First-principles data

When 1,3-dimethylimidazol-2-ylidene adsorbed on Ru(0001), with a full layer of H in fcc hollows (coverage 0.99 per nm², intact) is calculated with r2SCAN+rVV10 (remark: not checked against measurements; at best metastable, as a reacted form is lower in r2SCAN+rVV10), the E_ads (negative for stable adsorption) is -1.19 eV.

We ran scalar-relativistic MP2 on an isolated pair of neutral Be and La atoms (lowest electronic state found, classical scattering by the repulsive part of the potential, by centre-of-mass energy) (remark: not checked against measurements; less sure, as one determinant describes the pair poorly) and found that its σ_m at 100 eV is 2.76 Å², its σ_m at 300 eV is 1.45 Å², its σ_m at 1000 eV is 0.640 Å² and its σ_m at 3000 eV is 0.262 Å².

When a missing Ga atom next to the H interstitial (V_{Ga}–Hᵢ) in β-gallia in C2/m, monoclinic (charge -1, spin 1/2, on the Ga site with 4 O at a mean 1.84 Å, about Cs symmetry, nucleus: O with 2 Ga at 1.98 Å, with the most spin) is calculated with r2SCAN on HSE06 geometries, the ¹⁷O NQCC is -13.9 MHz and the N↑ − N↓ in the atom's Voronoi cell is 0.890 electrons.

We ran r2SCAN+rVV10 on r2SCAN geometries on an interstitial Ru impurity in hydrogenated silicon carbonitride dielectric (amorphous SiCN:H, [H] = 39 at.%) (in charge state +2, E_F = (E_VBM + E_CBM)/2, averaged over the most favourable site per cell) (remark: not checked against measurements; the glass is a bond-switching model; the glass settled further in some cells) and found that its dissolution energy relative to bulk Ru is 4.63 eV and its solution energy relative to an isolated Ru atom is -2.04 eV.

We ran ωB97M-V//ωB97X-D3(BJ) on the gas-phase dissociation AlMe2(SiH3)⁺ → AlMe(SiH3)⁺ + CH3 (remark: not checked against measurements) and found that its 0 K dissociation energy is 1.24 eV.

We ran rev-vdW-DF2 on NiI/NiSi₂(111) (Si-terminated) and found that its sum of net atomic Bader charges over the adsorbate is -0.52 e, its Δφ on adsorption at 1.15 nm² per adsorbate is 0.12 eV and its harmonic ν_max of the adsorbate is 228 1/cm.

We ran r2SCAN+rVV10//rev-vdW-DF2 on the elementary step SiBr₄* + * → SiBr₃* + Br* on NbSi₂(101̄2) with Si termination (remark: not checked against measurements) and found that its reaction energy E_rxn, non-interacting separate adsorbates is -1.49 eV.

When ZrRe2 in P63/mmc (r2SCAN structure) is calculated with r2SCAN+SOC + Boltzmann transport with a constant mean free path (remark: the same calculation in r2SCAN missed its lab check), the apparent carrier density 1/(e·abs(⟨R_H⟩)) at 295 K is 13.3 ×10²² cm⁻³ and the Hall mobility per nm of mean free path at 295 K is 0.351 cm2/V·s.